{"compound": "CrSnO₂", "space_group": "No. 166", "method": "r²SCAN+rVV10", "D(E) averaged from about 0.4 eV below to about 0.4 eV above EF [states/eV per atom]": 0.116, "spin polarization P close to the Fermi level [%]": -0.23, "maximum local spin moment [Bohr magnetons]": 2.627}
{"compound": "HfIrCoAl", "space_group": "No. 216", "system": "neutral V_Al center, 32 atoms per supercell", "method": "r²SCAN", "D(E) averaged from about 0.4 eV below to about 0.4 eV above EF [states/eV per atom]": 0.343, "spin polarization P close to the Fermi level [%]": 40.26, "net spin magnetization integrated over the cell [Bohr magnetons]": 5.139, "maximum local spin moment [Bohr magnetons]": 1.160}
{"compound": "Rh₂ZnB", "space_group": "No. 11", "system": "neutral V_B center, 32 atoms per supercell", "method": "r²SCAN", "D(E) averaged from about 0.4 eV below to about 0.4 eV above EF [states/eV per atom]": 0.444}
{"compound": "WPt5", "space_group": "R32", "system": "neutral W-on-Pt antisite (next to 9 Pt and 3 W), 24-atom cell", "method": "r²SCAN", "D(E) averaged from about 0.4 eV below to about 0.4 eV above EF [states/eV per atom]": 0.838}
{"compound": "Zr₃O", "space_group": "No. 182", "system": "Zn_Zr center, substitution level 1/18", "method": "r²SCAN+SOC", "D(E) averaged from about 0.4 eV below to about 0.4 eV above EF [states/eV per atom]": 0.623}
{"compound": "Sc2FeS4", "space_group": "I41/amd", "system": "neutral Sc vacancy, 28-atom cell", "method": "HSE", "remark": "doubtful: the run may have ended in a false, metastable or unconverged electronic or spin state", "D(E) averaged from about 0.4 eV below to about 0.4 eV above EF [states/eV per atom]": 0.090, "spin polarization P close to the Fermi level [%]": -96.66, "maximum local spin moment [Bohr magnetons]": 3.851}
{"compound": "Ta2MoCo9", "space_group": "P-3m1", "system": "neutral Co vacancy (next to 8 Co, 1 Mo and 3 Ta), 36-atom cell", "method": "r²SCAN+rVV10", "D(E) averaged from about 0.4 eV below to about 0.4 eV above EF [states/eV per atom]": 0.790}
{"compound": "L12 TaRh₃", "space_group": "No. 221", "system": "Na_Ta center, substitution level 1/8", "method": "GGA-PBEsol", "D(E) averaged from about 0.4 eV below to about 0.4 eV above EF [states/eV per atom]": 0.715}
{"compound": "Mg₂RuPt₉", "space_group": "No. 123", "system": "Au_Pt center (site 3 of 4), substitution level 1/18", "method": "r²SCAN", "D(E) averaged from about 0.4 eV below to about 0.4 eV above EF [states/eV per atom]": 0.897}
{"compound": "Ta₂CrFe₃", "space_group": "No. 166", "system": "neutral Ta_Cr center, 24 atoms per supercell", "method": "GGA-PBEsol", "D(E) averaged from about 0.4 eV below to about 0.4 eV above EF [states/eV per atom]": 1.247, "spin polarization P close to the Fermi level [%]": -9.22, "net spin magnetization integrated over the cell [Bohr magnetons]": 4.709, "maximum local spin moment [Bohr magnetons]": 0.500}
{"compound": "TiV₅Sb₂", "space_group": "No. 115", "system": "Si_Sb center, substitution level 1/8", "method": "GGA-PBEsol", "D(E) averaged from about 0.4 eV below to about 0.4 eV above EF [states/eV per atom]": 1.112}
{"compound": "Sr₂Cu₃S₅", "space_group": "No. 71", "method": "v2-sregTM", "D(E) averaged from about 0.4 eV below to about 0.4 eV above EF [states/eV per atom]": 0.397}